Simulation summary

amorphous InGaZnO4 (cooled at 3 K/ps), O atom (bonded to 2 In, 1 Ga and 1 Zn; 3.45 Å from the defect) at an O vacancy (charge +2; the missing O was bonded to 2 In and 1 Ga; nearest metals In at 2.0 Å, Ga at 2.1 Å, Ga at 2.5 Å, In at 2.7 Å and Ga at 3.3 Å) / r2SCAN (remark: not checked against measurements; a learned potential made the glass; without the cell's charged background, about 0.2 eV higher per unit of positive charge; with the core hole its sign may differ) / O 1s BE shift (initial state only) vs. mean O BE of the defect-free film: 0.12 eV / initial-state contribution to the O 1s binding energy shift, referenced to the same atom with no defect present: 0.26 eV
amorphous SiO2 with 4.1 F per nm², etch step (*O)SiF3 + HF(g) + HF(g) → *OH + HF(g) + SiF4(g) (HF breaking the last Si-O back bond, with a second HF as the proton's relay; once the site has reacted with 2 HF), at the Si that starts bonded to F at 1.56, F at 1.57, F at 1.57 and O at 1.60 Å, whose 1.60 Å bond breaks, 1.45 nm² cell / transition-state theory on HSE06-D3(BJ)//r2SCAN+rVV10 with a CCSD(T) cluster correction (remark: r2SCAN+rVV10 missed its lab check on barriers; one patch of a glass that a learned potential made; one site of one small amorphous model; the surface is metastable, as it has a lower form) / common logarithm of the rate coefficient in s⁻¹ for crossing the barrier from the adsorbed state at 25 °C: -13.6 / common logarithm of the rate coefficient in s⁻¹ for crossing the barrier from the adsorbed state at 250 °C: -3.3 / common logarithm of the rate coefficient in s⁻¹ for crossing the barrier from the adsorbed state at 600 °C: 2.2
4H-SiC (P6_3mc, No. 186), complex of a missing C atom and S substituting for C, in its lowest form at each charge / HSE06 (remark: not checked against measurements) / relaxation volume ΔV_rel of the +1 charge state, Fermi energy at the valence band edge: 7.3 Å^3 / relaxation volume of the defect with charge +1, electron chemical potential at the CBM: 7.6 Å^3 / gradient of formation energy against tensile biaxial strain, (001) plane, charge +1, p-type limit (EF at VBM): -61 meV/% / strain derivative of the defect formation energy for uniaxial stress along [100] (tensile strain positive), charge state +1, EF at the VBM, minimum over defect orientations: -140 meV/% / maximum strain derivative of the defect formation energy over orientations, uniaxial tension along [100], charge state +1, Fermi level at the VBM: 34 meV/%
Ir(111) slab with a p(2×2) array of O adatoms in threefold fcc positions (¼ monolayer), surface Ir atom (bonded to H and 9 Ir, and to Si of the adsorbate; 1.1 Å below the adsorbate-free surface's top heavy atom) beside reacted SiH2(NMe2)2 (split into C4H12N2Si (on Ir and O), H (on O) and H (on Ir)), coverage 0.98 per nm² / RPBE ΔSCF on r2SCAN+rVV10 geometries (remark: its lab check passed, but had no case like this; other products may be lower) / Ir 4f7/2 binding energy (referenced to the Fermi level, calibrated to one measured line): 60.45 eV / ΔEB(Ir 4f7/2) relative to the substrate line: -0.36 eV
amorphous WO3 network, one Ar atom, at one cell's lowest site, centred 3.2 Å from the nearest atom of the undisturbed glass, closest contact Ar to O 3.26 Å / r2SCAN+rVV10 (remark: not checked against measurements; a learned potential made the glass; bonds of the glass change; its cells are open ones, with large voids; counted from a lower form of the glass) / ΔE_sol (free gas → dissolved state, negative if exothermic): -0.25 eV / vibrational zero-point contribution to the solution energy E_sol: 0.01 eV
Co substituting for Si at the (114)[1-10] symmetric tilt grain boundary in C11b WSi2, one solute atom per 0.82 nm² / PBEsol (remark: not checked against measurements; the fracture surfaces are metastable) / free-surface minus interface segregation energy per solute atom (Rice-Wang, negative = embrittling), with the most stable site on either fracture surface: 1.66 eV
Cl_O in amorphous In-Ga-Zn-O (In:Ga:Zn = 3:2:1), at an O site originally bonded to Ga at 1.84 Å, In at 2.08 Å, In at 2.11 Å / DD-PBE0 (remark: a learned potential made the glass; not checked against measurements; one site in one model; a lower form exists; it settled at another place or with other bonds; includes a lasting rearrangement of the glass) / Fermi level, counted upwards from the conduction band minimum, at which the ion takes two electrons and parts into a neutral O vacancy and a distant ion (charge +1): 0.55 eV
unmodified (-111) face of monoclinic-phase HfO2, etch step *OH + *OH → *O + H2O(g) (H2O forming from OH and a neighbouring OH; once the site has reacted with 2 HF), 1.31 nm² cell / HSE06-D3(BJ)//r2SCAN+rVV10 (remark: not checked against measurements; the initial surface may have a lower form; the reference surface relaxed to a lower form) / ΔE_rxn before desorption of the products: 1.24 eV
rutile GeO2, Co substituting for Ge, charge -2, spin 3/2, about D2h symmetry, nucleus: Ge with 6 O at 1.81 to 1.93 Å, 2.84 Å from the atom with the most spin, mean of 2 alike / DD-PBE0 on HSE06 geometries / ⁷³Ge NQCC (eQV_zz/h): -32.0 MHz / ∫(ρ↑ − ρ↓) dV over the atom's Voronoi cell: -0.001 electrons
Ti(N(CH3)2)2Cl adsorbed on Al-terminated Al3Ti(110) precovered with 8.6 C per nm², 1.4 nm² cell / rev-vdW-DF2 (remark: this method missed its lab check on clean surfaces; the surface itself rearranges; the layer rearranges into a higher form than its reference, and a lower one may exist; an adsorbed state may be short-lived; the layer has a lower arrangement that the search missed; may include a further rebuilding of the surface) / ΔEf (vs. Ti(s), CH4(g), NH3(g), HCl(g), H2(g)): -2.13 eV / change in adsorption energy relative to the clean surface (positive = weaker binding): -1.57 eV
H-covered Ge(110) surface, apart from the reacting sites, reaction I* + H* → HI(g) (recombinative desorption) at two top atoms that face each other across a trough (Ge-I and Ge-H), 1.36 nm² cell / RPBE//r2SCAN+rVV10 (remark: not checked against measurements) / reaction energy with products at infinite separation: 1.92 eV
amorphous Ga-Zn oxide (Ga:Zn = 1:1), O atom (of a hydroxyl; neighbours Ga at 1.91 Å (which has 4 O), Zn at 2.03 Å (4 O), Zn at 2.12 Å (4 O); H at 1.027 Å; 1.03 Å from the defect) at interstitial H (charge -1; as a hydroxyl; nearest metals Zn at 2.5 Å, Ga at 2.5 Å, Zn at 2.5 Å, Ga at 2.6 Å and Ga at 3.0 Å) / LAK on r2SCAN geometries (remark: such values missed their lab check; a learned potential made the glass; metals trap two of the electrons; includes a lasting rearrangement of the glass) / ¹⁷O NMR quadrupolar coupling parameter C_Q: -4.10 MHz / EFG tensor asymmetry: 0.32
the gas-phase abstraction Ru(C2H5)Cp(CO)2 + Cl → Ru(CH3CH)Cp(CO)2 + HCl / ωB97X-D3(BJ) / C–H interatomic distance for the bond that reacts in the first reactant: 1.10 Å / Mayer bond order (MBO) of the reactive C–H bond in the first reactant: 0.95 / Ru partial charge in the first reactant (Hirshfeld scheme): 0.33 e / Hirshfeld atomic charge of the carbon at the reaction centre in the first reactant: -0.20 e
reaction NiCp(NO)* → Ni(Cp)* + NO* on Ni-terminated δ-Ni2Si(100) (axes b < a < c) precovered with 2.9 N(CH3)2 per nm², 1.05 nm² cell / harmonic transition-state theory on optB88-vdW//rev-vdW-DF2 (remark: the same calculation in rev-vdW-DF2 missed its lab check on clean surfaces' barriers; the barrier may be too high, as the path starts above the reactants' lowest state; the layer rearranges into a higher form than its reference, and a lower one may exist; may be too fast, as any rise to the separated fragments isn't counted) / log10 of the unblocked reaction probability per gas-surface encounter at 300 °C (no blocking by the layer): 0.0
cleavage of SiCl4* into SiCl3* and Cl* on the (100) face of Co/Si-terminated CoSi predosed with 1.3 iPr-amd per square nanometre, 1.56 nm² cell, iPr-amd: N,N'-diisopropylacetamidinate / harmonic transition-state theory on optB88-vdW//rev-vdW-DF2 (remark: the same calculation in rev-vdW-DF2 missed its lab check on clean surfaces' barriers; any barrier to entering the layer is left out; DFT didn't follow the whole path; may be too fast, as any rise to the separated fragments isn't counted) / log10 of the unblocked reaction probability per gas-surface encounter at 300 °C (no blocking by the layer): -2.7
nitrogen-vacancy–fluorine complex near the interface of Si3N4-capped polar GaN, 1.4 Å into the amorphous Si3N4 from interface 2, the N face, (000-1), of GaN against Si3N4 / HSE06 (remark: one site in one model) / total spin magnetic moment (q = +2): 0.00 μB / nearest-neighbor distance of the F atom, to Si, charge state +2: 1.727 Å / q_IAO(F), charge state +2: -0.42 e
gas-phase dissociative electron attachment e⁻ + AsH(NEt2)2 → AsH(NEt2) + NEt2⁻ / ωB97M-V//ωB97X-D3(BJ) (remark: not checked against measurements) / reaction threshold energy from thermochemistry at 0 K: 1.55 eV
Si (Fd-3m, No. 227), nickel on the silicon site at the undissociated screw dislocation, Burgers vector 1/2⟨110⟩, line along ⟨110⟩, core structure: glide set, reconstructed with a double period, one defect per 15.4 Å of line / r2SCAN (remark: this method missed its lab check) / defect–dislocation interaction energy at EF = Eg/2 above the VBM, attraction counted as positive, charge 0 at the core and -1 in bulk: 1.52 eV / defect–dislocation binding energy for q = 0, positive for attraction: 1.49 eV
freestanding (101)-oriented tetragonal ZrO2 (P42/nmc) thin film with a thickness of 6 cation layers, indexed on a 3.6 × 3.6 × 5.2 Å cell, with 2 H2O taken up on each face, doped with 2 Gd for Zr and 1 O vacancy per 45 Å² cell, dopants in the middle layers / LDA on r2SCAN+rVV10 geometries (remark: not checked against measurements) / dopant solution energy (bixbyite Gd2O3 consumed, monoclinic ZrO2 formed): -0.290 eV per Gd
amorphous GaZnO_x (Ga/Zn = 1/5), O atom (bonded to 2 Ga and 1 Zn; 3.11 Å from the defect) at interstitial H (charge -1; as H on metal; nearest metals Zn at 1.6 Å, Zn at 1.7 Å, Zn at 2.5 Å, Zn at 3.0 Å and Ga at 3.0 Å) / LAK on r2SCAN geometries (remark: such values missed their lab check; a learned potential made the glass; usually not the lowest form at this charge; includes a lasting rearrangement of the glass) / ¹⁷O NMR quadrupolar coupling parameter C_Q: 4.77 MHz
MgZnSe2 (P-4m2), Sc on Zn's site, an ordered alloy, in the growth that favours it most, with chemical potentials relative to the elements of -2.46 eV for Sc and 0 eV for Zn / r2SCAN+rVV10 with HSE06 band edges + a polaron self-interaction correction (remark: not checked against measurements) / formation energy (charge 0, Fermi level at VBM): 1.42 eV
the reaction Ru(hfac)2(CO)2* → Ru(hfac)(CO)2* + hfac* on Ru(0001) precovered with 5.0 O per nm², 1.59 nm² cell, hfac: hexafluoroacetylacetonate / rev-vdW-DF2 (remark: this method missed its lab check on clean surfaces' barriers; the barrier may be too high, as the path starts above the reactants' lowest state; DFT didn't follow the whole path) / forward activation barrier from the adsorbed reactant: 1.07 eV
β-Si3N4, complex of Mg substituting for Si and C substituting for Si, charge -1, spin 1/2, about C1 symmetry, nucleus: Mg with 4 N at 1.94 to 2.02 Å, part of the defect, 3.24 Å from the atom with the most spin / HSE06 (remark: the isotropic part lacks core polarization) / ²⁵Mg Fermi contact term a_iso: 1.21 MHz / b(²⁵Mg) = (A∥ − a)/2: -0.11 MHz
amorphous GeS2 network, reaction S-S + HCl → S-Cl + H-S of one molecule with one S-S bond, at one 2.06 Å bond picked as typical, with the attacked S bonded to 1 S and 1 Ge, and the leaving S to 1 S and 1 Ge at an angle of 94° to the bond / r2SCAN+rVV10 (remark: a learned potential made the glass) / theoretical Eg(Γ) before the molecule arrives: 1.31 eV / theoretical Γ-point band gap of the supercell in the pre-reaction complex: 1.31 eV / theoretical transition-state band gap at Γ: 1.33 eV / theoretical Γ–Γ gap of the periodic cell in the product configuration: 1.29 eV